DFT results

HSE06 gives the (10-11) BaAl2Ti2O8 surface (space group #147) (d_slab = 12.3 Å) an electron affinity of 1.73 eV.

BLYP+D3 predicts that a Se(S) center (next to 1 Sb) in a sheet of SbS2 (1 of 20 replaced) (remark: doubtful: the cells may differ in a second way, such as a distortion that only some of them made, so their differences needn't come from the stated change) has an electron affinity of 2.88 eV.

HSE06 predicts that the (11-20) surface of CsNaCd2Sb2 (space group P-3m1) (7.3 Å film) (remark: doubtful: this k-mesh is coarse for a metal) has an electron affinity of 3.25 eV.

MGGAC gives the (11-20) CaTiSb2 surface (space group #160) (d_slab = 8.1 Å) an electron affinity of 3.91 eV.

HSE06 gives the (010) Lu2Te3 surface (space group #70) (d_slab = 11.9 Å) an electron affinity of 3.93 eV.

PBEsol gives the (11-20) CsRbCd2P2 surface (space group #164) (d_slab = 8.8 Å) an electron affinity of 2.47 eV.

TPSS predicts that the (001) NaLiTe surface (space group #62) (d_slab = 8.3 Å) has an electron affinity of 1.66 eV.

PBEsol predicts that the (11-20) surface of InBSb2 (space group P3m1) (4.0 Å film) has an electron affinity of 4.31 eV.